DFT results

* surface reaction cyclo[CH(O)CHCH2CH2CHCH](ads) → chd(ads) + O(ads) on Ir(100), chd: 1,3-cyclohexadiene: harmonic transition-state theory on RPBE//rev-vdW-DF2 log10 k_fwd (s⁻¹) at 200 °C 3.7, log10 k_fwd (s⁻¹) at 300 °C 5.3, log10 k_fwd (s⁻¹) at 400 °C 6.5, common logarithm of the rate constant of the back reaction in s⁻¹ per site, at 300 °C and unit coverages -0.4
* amorphous In-Ga-Zn oxide (In:Ga:Zn = 3:1:1), O atom (bonded to 3 In and 1 Ga; 3.95 Å from the defect) at an O vacancy with one H 2.9 Å away (charge -1; as H on metal; the missing O was bonded to 2 In, 1 Ga and 1 Zn; the metals nearest to the vacant site are Ga at 1.4 Å, In at 2.0 Å, In at 2.2 Å, Zn at 2.4 Å and Ga at 3.2 Å): r²SCAN (remark: not checked against measurements; a learned potential made the glass; the structure isn't a minimum in HSE06; it may ionize in a larger cell; metals trap two of the electrons, and in HSE06 such forms are almost never as stable as charge +1; without the cell's charged background, about 0.2 eV higher per unit of positive charge; with the core hole its sign may differ) initial-state O 1s binding energy relative to the average for oxygen in the defect-free film -0.33 eV, initial-state ΔBE(O 1s) vs. the same atom without the defect -0.14 eV
* reaction Ru(dmbd)(CO)3* → Ru(CO)3* + dmbd* on Al-terminated RuAl(100) precovered with 16.1 H per nm², 1.61 nm² cell, dmbd: 2,3-dimethylbutadiene: r²SCAN+rVV10//rev-vdW-DF2 (remark: the same calculation in rev-vdW-DF2 missed its lab check on clean surfaces' barriers; DFT didn't follow the whole path; the clean surface's value is doubtful; it binds differently on the clean surface) ETS(covered) − ETS(clean), both relative to the gas phase -1.62 eV
* HF-induced splitting of Zr(OH)3-OZr(OH)3 (ZrO2 model cluster) at its Zr–O bond under aqueous conditions, no extra explicit waters, [etchant] = 1 mol/L, route where the incoming group first coordinates the metal: LC-ωPBE-D3(BJ)/SMD//B3LYP-D4 (remark: this method missed its lab check; the change with temperature is unreliable; the metal has fewer neighbors than in many solids, so may react far more easily than its film; the metal may hold too few waters; ωB97M-V's barriers on metals are below measured ones; forms with a further bridge, which can be much lower, were left out) log10 of the pseudo-first-order Eyring rate constant per bond in s⁻¹ at 80 °C and 1 mol/L etchant 3.8
* Ge(100)-(2×1), with one H on each dimer atom, after replacing 0.8 H per nm² by Cl, 1.28 nm² cell: HSE06//r²SCAN+rVV10 (remark: r2SCAN+rVV10 missed its lab check on level shifts) vacuum-referenced VBM of the slab's upper half -5.41 eV, E_LUMO − E_vac for the upper half of the slab -3.65 eV
* clean MgO(100), ordered monolayer of the phosphonic acid C6H7O3P (R-PO(OH)2 → RPO3H* + H*, R = phenyl, H* on a surface anion), 4.55 molecules per square nanometre, with 2 in the computational cell: r²SCAN+rVV10 on rev-vdW-DF2 geometries (remark: this kind of calculation missed its lab check; such changes were mostly too negative; protons moved, so the layer isn't quite the equation's product; the molecules pull a cation off the surface, and may etch it) coating-induced vacuum level shift without band bending -0.75 eV
* amorphous indium gallium zinc oxide with an atomic ratio of In:Ga:Zn = 1:1:2, Zn atom (bonded to 4 O at 1.98 to 2.18 Å), defect-free, melt-quenched sample 8: LAK on r²SCAN geometries (remark: such values missed their lab check; a learned potential made the glass) ⁶⁷Zn quadrupole coupling C_Q (eQV_zz/h) 18.7 MHz
* unsupported 6-cation-layer (010) slab cleaved from ferroelectric o-ZrO2 (Pca21), polar c axis, coverage of 2 HF per 27 Å² on each face: one-shot HSE06 on r²SCAN+rVV10 orbitals and geometries (remark: not checked against measurements; sensitive to the arrangement of H; the k-mesh can miss a band edge) ionisation energy I (mean of top and bottom faces) 8.72 eV, electron affinity averaged over both surfaces 2.98 eV